[r2SCAN] Cr1 Ru6 Sc5 (Immm, no. 71): slope of ln(magnetic moment) vs. ln(volume) = 3.51, B = 158 GPa
[r2SCAN] Co3 V1 Zn2 (Cmmm, no. 65): slope of ln(magnetic moment) vs. ln(volume) = 2.18, B = 164 GPa
[r²SCAN+rVV10] Ba1 La1 Mn2 Se5 (P4/mmm, no. 123): slope of ln(magnetic moment) vs. ln(volume) = 0.29, B = 50.0 GPa
[r2SCAN] Ga1 Mn1 Ni2 (I4/mmm, no. 139): slope of ln(magnetic moment) vs. ln(volume) = 0.52, B = 165 GPa [observed: Ga1 Mn1 Ni2 (L2_1, Fm-3m): bulk modulus 146 GPa]